DFT results

Co3Si (space group Pm-3m) | DFT-PBEsol | magnetic moment 0.27 μB/atom
Cr<sub>2</sub>TeO<sub>6</sub>(001) surface (space group P4<sub>2</sub>/mnm), 18.3 Å slab | DFT (r2SCAN) | magnetic moment 0.56 μB/atom
Ni<sub>2</sub>P<sub>2</sub>O<sub>7</sub> (nickel pyrophosphate) (space group C2/m), (110) surface, 14.9 Å slab | sX-LDA (remark: not the ground state) | magnetic moment 0.36 μB/atom
Ta<sub>2</sub>Fe<sub>3</sub>Ga(10-10) surface (space group P6<sub>3</sub>/mmc), 12.5 Å slab | DFT-PBEsol | magnetic moment 0.72 μB/atom
CoCu<sub>2</sub>Al<sub>3</sub> (space group P3m1) | DFT-PBEsol | magnetic moment 0.09 μB/atom
YMn2GeSi, (100) film, about 8 Å thick | hybrid DFT (HSE06) | magnetic moment 1.42 μB/atom
HfCoNiIn (space group F-43m), (110) surface, 8.7 Å film | HSEsol | magnetic moment 0.30 μB/atom
FePd<sub>2</sub>Ni<sub>5</sub>(100) surface (space group I4/mmm), 5.5 Å slab | DFT-PBEsol | magnetic moment 0.90 μB/atom
Ruddlesden-Popper Sr3Fe2O6 (space group I4/mmm) | r2SCAN+rVV10 (remark: not the ground state) | magnetic moment 0.85 μB/atom
CoNi, (001) film, approximately 8 Å in thickness, {10-11}-oriented in the parent hexagonal frame, manganese in place of the outermost cobalt | vdW-DF | magnetic moment 1.55 μB/atom
Pd<sub>5</sub>Ni<sub>7</sub>(100) surface (space group C2/m), 11.7 Å slab | DFT (r2SCAN) | magnetic moment 0.65 μB/atom
VTeSe<sub>4</sub> (space group C2/m), sheet, 4 layers thick | HSE06+D3(BJ) | magnetic moment 0.17 μB/atom
Ni<sub>5</sub>Si(010) surface (space group Cmmm), 20.4 Å slab | DFT (r2SCAN) | magnetic moment 0.31 μB/atom
Rb<sub>3</sub>MoSe<sub>4</sub> (space group I-43m) | DFT (r2SCAN) | magnetic moment 0.12 μB/atom
ZrCoPt2 (space group I4/mmm) | r2SCAN+rVV10 | magnetic moment 0.43 μB/atom
Mn<sub>2</sub>IrAl(110) surface (space group F-43m), 6.2 Å slab | hybrid DFT (HSE06) | magnetic moment 2.12 μB/atom
SrMnZrN<sub>3</sub> (space group P2<sub>1</sub>/m) | HISS | magnetic moment 0.47 μB/atom
Sr<sub>2</sub>GdO<sub>4</sub>(100) surface (space group Pbam), 9.2 Å slab | HISS | magnetic moment 0.86 μB/atom
TiCrMnAl (space group F-43m), (110) surface, 8.4 Å film | rMS-RPBEl (remark: doubtful) | magnetic moment 1.18 μB/atom
Ti<sub>2</sub>VO<sub>4</sub>(100) surface (space group Fdd2), 7.1 Å slab | DFT-PBEsol | magnetic moment 0.27 μB/atom
Ba1 Mn1 P2 Rh1 (100) surface (space group #119), 5.9 Å thick | HISS | magnetic moment 0.68 μB/atom
CrBr<sub>2</sub> (chromium(II) bromide) (space group P4<sub>2</sub>/mnm) | TM | magnetic moment 1.33 μB/atom
LaO, (110) film, about 10 Å thick, with Er for the outermost La | DFT (r2SCAN) | magnetic moment 0.34 μB/atom
Ta<sub>2</sub>WMn(110) surface (space group Fm-3m), 6.6 Å slab | DFT-PBEsol (remark: doubtful) | magnetic moment 0.29 μB/atom
Co<sub>3</sub>PdNi(001) surface (space group Cmcm), 6.0 Å slab | DFT-PBEsol | magnetic moment 1.26 μB/atom
MoO<sub>2</sub> (molybdenum dioxide) (space group Fm-3m), (111) surface, 8.5 Å slab | hybrid DFT (HSE06) (remark: doubtful: two programs disagree under PBEsol) | magnetic moment 0.67 μB/atom
ScMnSi, (100) film, about 8 Å thick, orientation given in the ordered crystal's axes, with iron in place of the outermost manganese | hybrid DFT (HSE06) | magnetic moment 0.81 μB/atom
Rh<sub>5</sub>CoAl<sub>4</sub>, (110) film, t ≈ 8 Å, outermost Al atoms replaced with Ga | DFT (r2SCAN) | magnetic moment 0.33 μB/atom
TiVO<sub>4</sub>(010) surface (space group P2<sub>1</sub>/m), 3.7 Å slab | hybrid DFT (HSE06) | magnetic moment 0.17 μB/atom
MoCo2Ni (space group I-4m2) | SCAN+rVV10 | magnetic moment 0.64 μB/atom
TiNbO<sub>4</sub> (space group Pmma) | DFT (r2SCAN) | magnetic moment 0.16 μB/atom
Mg<sub>2</sub>Sc<sub>2</sub>MnS<sub>6</sub>, (110) film, around 10 Å in thickness, indices relative to the ordered structure's axes | hybrid DFT (HSE06) | magnetic moment 0.45 μB/atom